Task: estimate the DFT (PBEsol) result for a film, in (0001) orientation, of Co (≈10 Å thick, Co → Pd substitution at the outermost Co sites).
Answer: net magnetization 1.1 μ_B/atom

Q: What does DFT (PBEsol) give for In substituting for Si in LaNi2SnSi in I4mm (1 in 5)?
A: The DOS within ~0.4 eV of E_F is 0.682 states/eV per atom.

Task: estimate the AM05 result for Sc4Au4Sn3Ge in P-43m (remark: doubtful: it includes the strain energy of another functional's geometry).
Answer: formation energy per atom -0.8 eV atom⁻¹

Task: estimate the DFT (PBEsol) result for Cs₂PbGeCl₆ in Fm-3m (remark: doubtful).
Answer: total (electronic + ionic) dielectric constant 46

Q: What does r2SCAN meta-GGA give for a (100)-oriented TiW₃ surface in C2/m (13.4 Å slab)?
A: The DOS within ~0.2 eV of E_F is 0.849 states/eV per atom.

Task: estimate the PW91 result for a neutral Cr vacancy in CrFeCoSi in F-43m (simulation box of 32 atoms) (remark: doubtful).
Answer: DOS within ~0.4 eV of E_F 0.878 states/eV per atom, spin polarization near E_F -3.65 %, total spin magnetic moment of the cell 21.87 μ_B and largest on-site spin moment 2.489 μ_B

Q: What does DFT-LDA give for an Al atom occupying a Ti lattice site in TiGeO₄ in Pnc2 (substitution level 1/4)?
A: The ΔE_sub is 2.7 eV.

Q: What does SevenNet-0 (machine-learned potential) give for a neutral N vacancy in TaN in P63/mmc (36-atom cell, N-rich)?
A: The formation energy is 0.9 eV.

Q: What does DFT-LDA give for PbCdSeTe in R3m (remark: doubtful: it includes the strain energy of another functional's geometry)?
A: The formation energy per atom is -0.4 eV atom⁻¹.

Task: estimate the WC result for a neutral P vacancy (next to 3 Al and 1 Ga) in GaAlP₂ in P3m1 (simulation box of 36 atoms) (remark: doubtful).
Answer: total spin magnetic moment of the cell 0.247 μ_B and largest on-site spin moment 0.061 μ_B

Q: What does DFT (PBE) give for the (11-20) surface of LiMgH3 in R3c (9.9 Å film)?
A: The IP is 5.4 eV.

In the lab, InSb (F-43m) shows an ionisation energy of 4.77 eV.
Q: What does HSE06 hybrid DFT give for a (10-10)-oriented wurtzite InSb surface (12.0 Å slab)?
A: The IP is 4.9 eV.

Task: estimate the r2SCAN meta-GGA result for the (010) surface of PtCu5 in Cmmm (16.1 Å film).
Answer: mean nearest-neighbour (NN) spacing 2.543 Å, film thickness (nucleus to nucleus) 14.37 Å and min. internuclear distance 2.512 Å

Q: What does DFT (PBEsol) give for a film, in (001) orientation, of CdO (≈12 Å thick, Cd → Fe substitution at the outermost Cd sites)?
A: The net magnetization is 0.8 μ_B/atom.

Task: estimate the DFT (PBEsol) result for a (100)-oriented Fe₂Co₄Ni surface in C2/m (14.9 Å slab).
Answer: surface energy σ 3.0 J m-2

Q: What does PBE+D3(BJ) give for a (0001)-oriented Bi₂O₃ surface in R-3c (6.9 Å slab)?
A: The IP is 4.0 eV.

Q: What does DFT-LDA give for TaCrAlC in P-3m1 (remark: doubtful: the average over energy may be far from the value at the Fermi level itself, and can even change the other way)?
A: The DOS within ~0.4 eV of E_F is 0.611 states/eV per atom.

Q: What does HSE06 hybrid DFT give for the (11-20) surface of Pb4S3Se in R-3m (10.7 Å film)?
A: The calculated bandgap energy is 0.7 eV.

Task: estimate the r²SCAN+D3(BJ) result for CdAl₂O₄ in I4₁/amd.
Answer: calculated largest energy gap near the Fermi level 3.237 eV and calculated energy gap between occupied and unoccupied states 3.237 eV

Task: estimate the DFT (PBEsol) result for a (100)-oriented β-NaFeO2-type MgSiN₂ surface (13.2 Å slab).
Answer: surface energy σ 2.0 J m-2

Q: What does DFT (PBEsol) give for an Y atom occupying a Na lattice site in NaTh₃ in Pm-3m (substitution level 1/8)?
A: The DOS within ~0.4 eV of E_F is 1.473 states/eV per atom.

Q: What does rev-vdW-DF2 give for the (110) surface of CsYHgSe3 in Cmcm (4.1 Å film) (remark: doubtful: it includes the strain energy of another functional's geometry)?
A: The surface energy σ is 0.6 J m-2.

Q: What does DFT (PBE) give for a (010)-oriented Pb₄SnS₃Te₂ surface in I4mm (9.3 Å slab)?
A: The EA is 3.7 eV.

Task: estimate the DFT (PBEsol) result for a (110)-oriented SrN₂ surface in I4/mmm (13.6 Å slab).
Answer: vacuum work function 1.7 eV

Task: estimate the MACE-MPA-0 (machine-learned potential) result for a (10-10)-oriented ZnAl₂ surface in P-3m1 (7.3 Å slab).
Answer: surface energy σ 0.8 J m-2

Q: What does r2SCAN meta-GGA give for Be₅Zr in P6/mmm?
A: The volume is 10 A^3/atom.

Task: estimate the PET-OMAD-S (machine-learned potential) result for Si₂CGe in R3m.
Answer: volume 15 A^3/atom

Q: What does DFT (PBE) give for a (11-20)-oriented CdHgSSe surface in P3m1 (8.4 Å slab) (remark: doubtful: it includes the strain energy of another functional's geometry)?
A: The surface energy σ is 0.2 J m-2.

Task: estimate the HSEsol result for the (010) surface of Hg2ZnTe3 in Imm2 (6.9 Å film).
Answer: EA 3.9 eV

Task: estimate the PET-MAD-S 1.6 (machine-learned potential) result for a neutral Li vacancy (site 2 of 2) in Li₂Zn in Cm (27-atom host supercell, Zn-rich regime).
Answer: formation energy 0.5 eV

Q: What does LDA+SOC give for a freestanding sheet of TiAsI in P3m1 (layer count 2)?
A: The calculated bandgap energy is 0.0 eV.

Task: estimate the PBE+D3(BJ) result for a freestanding sheet of SnPt₂SSe₅ in Cm (1 ML).
Answer: formation energy per atom -0.3 eV atom⁻¹